formula & space group & case & method & remark & result \\
\hline
gaseous RuHF3⁺ & - & doublet, cation of: trifluorohydridoruthenium & PBE0-D3(BJ)//ωB97X-D3(BJ) & - & change in electronic energy from doublet to quartet 0.36 eV \\
beta-Si3N4 & P63/m & Pb on Si's site, charge -2, atom: N with 2 Si at 1.67 Å and 1 Pb at 2.23 Å, 2.0 Å from the defect & r2SCAN ΔSCF & such values missed their lab check & N 1s core-level shift relative to the same site in the perfect crystal -2.56 eV; N 1s core-level shift with respect to the site-averaged pristine bulk value -2.46 eV; initial-state term of ΔE$_B$(N 1s) (defective minus perfect crystal, same site) -2.18 eV; ΔE$_B$(N 1s) due to final-state effects (vs. the same site in the pristine host) -0.38 eV \\
the Σ21 (541)[-111] symmetric tilt grain boundary in fcc Au & - & - & r2SCAN & may depend on the cell's size & shortest Au–Au interatomic distance 2.67 Å \\
the reaction Si2H6* → 2 SiH3* on Si-terminated C54-TiSi2(111) precovered with 3.7 N(CH3)2 per nm² & - & 1.36 nm² cell & rev-vdW-DF2 & not checked against measurements; an adsorbed state may be short-lived; it may split as it lands & energy of reaction with all species adsorbed separately -0.08 eV \\
the reaction Ta(CO)* → Ta* + CO* on Si-terminated TaSi2(10-12) & - & - & harmonic transition-state theory on RPBE//rev-vdW-DF2 & the surface itself rearranges & log10 of the forward rate coefficient in s⁻¹ at 200 °C 3.2; log10 of the forward rate coefficient in s⁻¹ at 300 °C 5.0; log10 of the forward rate coefficient in s⁻¹ at 400 °C 6.3 \\
*SiBr$_3$I → *SiBr$_3$ + *I on t-MoSi$_2$(112) (tetragonal phase, Si-terminated) & - & - & optB88-vdW//rev-vdW-DF2 & the same calculation in rev-vdW-DF2 missed its lab check & saddle-point energy with respect to the gaseous reactant -0.69 eV \\
one Cl atom replacing one O atom in a-InGaZnO$_4$ at a reduced density of 5.24 g/cm³ & - & E$_F$ = CBM, chemical-potential references ½Cl$_2$, ½O$_2$ & DD-PBE0 & a learned potential made the glass; not checked against measurements; some of its traps are shallow in r2SCAN, and may ionise in a larger cell & standard deviation of the formation energy over sites, charge state -1 0.45 eV \\
gaseous WClBr & - & name: bromochlorotungsten & B2GP-PLYP-D3(BJ)//ωB97X-D3(BJ) & a ground state's spin is unsure & electronic energy of the S = 1 state relative to the S = 2 state 0.20 eV \\